DFT results

Task: estimate the GGA-PBE result for BaSrHfTiO6 [Pmmm] (remark: doubtful: the cell and its end members may not have kept one structure).
Answer: BaSrHf2O6–BaSrTi2O6 mixing energy (Cmmm endmembers as reference) 11.51 meV per atom

Task: estimate the GGA-PBEsol result for the (100) surface of Sr2CN2Cl2 [C2/m] (9.5 Å film).
Answer: ionization energy 4.71 eV

Q: What does GGA-PBEsol give for the Ti2CN (11-20) surface [R-3m, No. 166] (4.5 Å film)?
A: The mean nearest-neighbour distance is 2.069 angstrom, the slab thickness between the outermost nuclei is 3.136 angstrom and the shortest interatomic distance is 2.029 angstrom.

Q: What does GGA-PBE give for Co2WZr3Si3 [Amm2, No. 38]?
A: The E_form is -0.74 eV/atom.